Crystal  Symmetry  System  Method  Bulk modulus [GPa]  expt.
monoclinic C2 Hf1 Si1  No. 6  -  PET-MAD-S 1.6 (machine-learned potential)  175  -
cubic Mo1 O6 Re1 Sr2  No. 225  -  MACE-MPA-0 (machine-learned potential)  160  -
cubic Sb1 Si1  No. 225  -  PBEsol  81  -
tetragonal Fe4 Pt1  No. 139  -  PET-OMat-S (machine-learned potential)  169  -
Ag (silver)  -  -  EAM (force field)  104  bulk modulus 100 GPa (fcc, commercial purity)
trigonal Ga4 S1 Se2 Te1  No. 156  -  MACE-MPA-0+D3(BJ) (machine-learned potential)  33  -
cubic Ba1 La1 O6 Ti2  No. 225  -  r2SCAN  192  -
wurtzite GaN  P63mc  -  optB88-vdW  170  bulk modulus 210 GPa (hexagonal, Voigt average of measured single-crystal stiffnesses)
orthorhombic N2 Nb1 Ta1  No. 44  -  PET-OMat-S (machine-learned potential)  331  -
tetragonal Ba1 In2  No. 129  -  PBE+D3  29  -
cubic TiC (titanium carbide)  No. 225  same cell size and shape as HfC  PBEsol  96  unstrained TiC (NaCl structure, Fm-3m): bulk modulus 242 GPa (from elastic constants)
orthorhombic Au2 Ba1 Ca1 Si2  No. 25  -  PET-OMAD-S (machine-learned potential)  63  -
hexagonal HgS (mercury sulfide)  No. 186  initially P63mc, polymorph 1  PET-OMat-S (machine-learned potential)  48  HgS (α (cinnabar), P3121): bulk modulus 19.4 GPa (298 K)
SiPb  F-43m  -  SevenNet-l3i5 (machine-learned potential)  60  -
rhombohedral Re1 S1 Te1  No. 160  -  optB88-vdW  51  -
hexagonal Cr1 In2 O6 Ti1  No. 187  -  PET-OMat-S (machine-learned potential)  160  -